DFT results

formula	space group	system	functional	remark	result
ZnSnI<sub>4</sub>Br<sub>2</sub>	-	2D sheet	rSCAN	-	ionization potential 6.64 eV
TaMo<sub>2</sub>	Fmmm	-	DFT-LDA	-	density of states N(E) averaged over approximately E<sub>F</sub> ± 0.2 eV 0.534 states/eV per atom; average Fermi velocity 7.380 10⁵ m/s
ordered Hf<sub>0.6</sub>Zr<sub>0.4</sub>S<sub>2</sub>	C2/m	-	SevenNet-l3i5+D3(BJ) (machine-learned potential)	-	average volume per atom 21.8 Å3/atom
HfPtSi	Pnma	-	GGA-PBE	doubtful: it includes the strain energy of another functional's geometry	formation energy per atom -1.12 eV per atom
Zn<sub>2</sub>SnGeO<sub>6</sub>	R3	Zn-site Ga (Ga<sub>Zn</sub>) (3-fold site), sublattice concentration 1/8	PBE+D3	doubtful: it includes the strain energy of another functional's geometry	substitution energy 0.35 eV
PdTa2S3TeSe2	-	sheet	GGA-PBE	-	mean NN distance 2.480 Å; thickness t measured between outermost atomic centres 4.056 Å; unit cell dimension a 3.341 Å; cell parameter along the b axis 18.73 Å; mean interatomic distance between selenium and its 3 nearest neighbouring atoms 2.640 Å; mean interatomic distance between tellurium and its 3 nearest neighbouring atoms 2.786 Å
FeNiB (010) surface	Ima2	7.5 Å thick	PET-OMat-S (machine-learned potential)	-	surface formation energy 2.86 J/m^2
VNiP	F-43m	(110) surface, 5.7 Å film	GGA-PBEsol	-	net spin moment 0.26 μB per atom